{"formula": "D023 hafnium trialuminide", "xc": "derived from ABINIT (r2SCAN) and from the RPA on formation and cohesion (on r2SCAN's orbitals)", "disagreement between the RPA's formation energy and the functional's [eV per atom]": 0.04}
{"formula": "NpPuB₄", "sg": "P6/mmm, no. 191", "xc": "r²SCAN", "largest atomic moment [μB]": 4.35, "magnetisation [T]": 0.81, "size of the spin polarisation at Fermi level [%]": 28, "lead of parallel spins over the best other order [meV per magnetic atom]": -34}